Calculated properties

Within r2SCAN, a Na_i center in Ta2N (space group #162) (remark: not checked against measurements) is found to have an E_sol(Na) vs. bulk Na of 8.72 eV.

A nearest-neighbor Ge_Zr–Ti_Zr pair in m-ZrO2 (charge +1, spin 1/2, about C1 symmetry, nucleus: Ti with 7 O at 1.84 to 2.44 Å, part of the defect, 2.02 Å from the atom with the most spin) was studied in HSE06 (remark: transition-metal guests' couplings missed their lab check; a lower, rearranged state exists), where its ⁴⁷Ti hyperfine matrix eigenvalue with the smallest absolute value equals 3.62 MHz, its intermediate-magnitude principal value of the ⁴⁷Ti hyperfine tensor equals 4.28 MHz, its principal value of A(⁴⁷Ti) with the largest magnitude equals 4.87 MHz and its core-polarization contribution to the ⁴⁷Ti isotropic hyperfine coupling equals -1.66 MHz.

Ga on Zn's site in MgZn7Se8 (space group F-43m) (an ordered alloy, on the 24g site with 4 Se neighbours at a mean 2.46 Å, with the pure elements as reservoirs) was studied in HSE06 (remark: not checked against measurements), where its E_form (EF at midgap) equals 0.35 eV, its favoured charge state with the Fermi energy at the middle of the band gap equals 1 e and its E_form at the VBM (q = +1) equals -0.90 eV.

the aqueous cleavage of the Si-B bond of Si(OH)3-BH3⁻ (a cluster model of boron-doped silicon) by F⁻ (3 additional explicit water molecules, 1 M etchant, dissociative pathway) was studied in ωB97M-V/SMD//B3LYP-D4 (remark: this method missed its lab check; continuum solvation is poor at so high a charge), where its free energy of the pre-reaction complex with respect to the isolated reactants at 25 °C equals 33.4 kJ mol⁻¹, its Gibbs free energy of the first transition state (H transfer) relative to the separated reactants at 25 °C equals 153.5 kJ mol⁻¹, its Gibbs free energy of the first intermediate (bond intact) relative to the separated reactants at 25 °C equals 55.2 kJ mol⁻¹, its G(TS2, 3 H transfers) − G(separated reactants) at 25 °C equals 90.1 kJ mol⁻¹, its free-energy change at 25 °C from the separated reactants to the second intermediate (in which the bond is broken and the site left vacant) equals 56.6 kJ mol⁻¹ and its G(TS3, Si-F forming) − G(separated reactants) at 25 °C equals 81.1 kJ mol⁻¹.

An O atom (bonded to 1 In and 2 Ga; 3.96 Å from the defect) at interstitial H (charge +1; as a hydroxyl; nearest metals Ga at 2.3 Å, Ga at 2.5 Å, In at 2.7 Å, In at 2.8 Å and Ga at 3.3 Å) in amorphous In-Ga oxide (In:Ga = 1:1) was studied in r2SCAN (remark: such values missed their lab check; a learned potential made the glass; includes a lasting rearrangement of the glass), where its ¹⁷O NMR quadrupolar coupling parameter C_Q equals 4.61 MHz and its quadrupole asymmetry parameter η equals 0.39.

In/Cl co-substituted anatase TiO2 with 1 In on the Ti sublattice and 1 Cl on the O sublattice per 16 f.u. (minimum-energy configuration among those sampled, fully optimized, Pm symmetry, axes as in undistorted anatase, ordered a ≤ b) was studied in LDA (remark: not checked against measurements; includes local shifts around the defects), where its mean Ti polar displacement along the a axis equals 0.033 Å, its average Ti polar off-centering along b equals 0.000 Å and its average Ti polar off-centering along c equals 0.002 Å.

A surface Ag atom (bonded to 2 H and 9 Ag; 0.1 Å above the adsorbate-free surface's top heavy atom) beside the adsorbed product of the step H2 → H* + H* (H2 dissociates at a bond to H) on clean Ag(111) (at a coverage of 0.87/nm²) was studied in r²SCAN+rVV10 (remark: the product may have lower forms), where its r(Ag-H) equals 1.91 Å, its d_min(Ag–Ag) equals 2.89 Å and its d_max(Ag–Ag) equals 2.99 Å.

Within HSE06, a nearest-neighbor Al_Ga–F_i pair in hexagonal GaN (charge 0, spin 1/2, about Cs symmetry, nucleus: Al with 1 F at 1.72 Å and 3 N at 1.87 to 1.88 Å, part of the defect, 3.11 Å from the atom with the most spin) (remark: this charge is never the stable one) is found to have an aluminum-27 nuclear quadrupole coupling eQV_zz/h of 17.9 MHz, a η of 0.05 and a N↑ − N↓ in the atom's Voronoi cell of -0.001 electrons.

substitutional Ga on an Si site near the amorphous SiO2/amorphous InGaZnO4 interface (1.9 Å into the amorphous SiO2 from interface 1, at a site bonded to 4 O, Fermi level at the VBM of amorphous InGaZnO4, against α-Ga and Si) was studied in HISS (remark: one site in one model; a hybrid's energy for a metal is a doubtful reference; not checked against measurements), where its formation energy of the defect with charge q = 0 equals 5.75 eV and its formation energy of the defect with charge q = -1 equals 7.92 eV.

SiClCH3* → CH3* + SiCl* on Co/Si-terminated CoSi2(110) was studied in r²SCAN+rVV10//rev-vdW-DF2 (remark: the same calculation in rev-vdW-DF2 missed its lab check), where its Ea from the adsorbed reactant equals 0.96 eV.

gaseous VCl3I (name: trichloroiodovanadium) was studied in G0W0@ωB97X-D3(BJ)//ωB97X-D3(BJ) (remark: not checked against measurements), where its ionization energy of occupied level 1, counted from the highest, degenerate levels grouped equals 9.6 eV, its ionization energy of occupied level 2, counted from the highest, degenerate levels grouped equals 10.3 eV, its ionization energy of occupied level 3, counted from the highest, degenerate levels grouped equals 10.6 eV, its ionization energy of occupied level 4, counted from the highest, degenerate levels grouped equals 11.8 eV, its ionization energy of occupied level 5, counted from the highest, degenerate levels grouped equals 11.8 eV and its ionization energy of occupied level 6, counted from the highest, degenerate levels grouped equals 12.5 eV.

Within HSE06 on r²SCAN geometries, an O atom (bonded to 3 In and 1 Ga; 2.73 Å from the defect) at an O vacancy holding one H (charge +1; as H on metal; the missing O was bonded to 1 In and 2 Ga; nearest metals Ga at 1.7 Å, In at 2.0 Å, Ga at 2.6 Å, Ga at 3.3 Å and In at 3.4 Å) in a-InGaO (In:Ga = 1:2) (remark: such values missed their lab check; a learned potential made the glass) is found to have a ¹⁷O NMR quadrupolar coupling parameter C_Q of -3.24 MHz.

Within r2SCAN, an In atom (with a share of the trapped electrons; neighbours O at 2.21, 2.24 and 2.31 Å; nearest metal Zn at 2.84 Å; 2.73 Å from the defect) at interstitial H (charge -1; as a hydroxyl; nearest metals Zn at 2.3 Å, Zn at 2.4 Å, Zn at 2.4 Å, In at 2.7 Å and Zn at 2.8 Å) in a-InZnO (In:Zn = 1:3) (remark: a learned potential made the glass; it may ionize in a larger cell; metals trap two of the electrons, and in HSE06 such forms are almost never as stable as charge +1; includes a lasting rearrangement of the glass) is found to have a s-electron gain inside the atomic sphere vs. the same atom with no defect of 0.29.

interstitial O in amorphous In-Ga-Zn oxide (In:Ga:Zn = 3:2:1) (mean over sites) was studied in HSE06 (relaxed in HSE06) + transition-state theory with r²SCAN prefactors (remark: a learned potential made the glass; not checked against measurements; it may sooner change its charge at most sites; a lower hop is often missed), where its decimal logarithm of the lowest-barrier hop rate per second for the O–O dimer bond shifting to another pair of O, charge 0, at 100 °C equals -6.2, its decimal logarithm of the lowest-barrier hop rate per second for the O–O dimer bond shifting to another pair of O, charge 0, at 250 °C equals -0.7 and its decimal logarithm of the lowest-barrier hop rate per second for the O–O dimer bond shifting to another pair of O, charge 0, at 400 °C equals 2.4.

Within HSE06, a nearest-neighbor Ga_Mg–Li_Mg pair in rock salt MgO (charge +1, spin 1/2, about Cs symmetry, nucleus: O with 6 Mg at 2.07 to 2.13 Å, 2.94 Å from the atom with the most spin, mean of 2 alike) (remark: HSE06, which gave the structure, may spread the hole too far) is found to have a ¹⁷O HFC principal value Aii (lowest in magnitude) of 3.49 MHz, an intermediate-magnitude principal value of the ¹⁷O hyperfine tensor of 3.53 MHz, an oxygen-17 hyperfine interaction tensor eigenvalue farthest from zero of -11.5 MHz and a core contribution to the ¹⁷O Fermi contact term of 4.02 MHz.

Within TASK, V_O with added N near the a-HfO2/a-In2O3 interface (distance from interface 1 into the amorphous HfO2: 2.0 Å) (remark: one site in one model; a metastable level in HSE06; the same calculation in HSE06 missed its lab check) is found to have an Et − Ev (0/-1), a-In2O3 of 1.17 eV.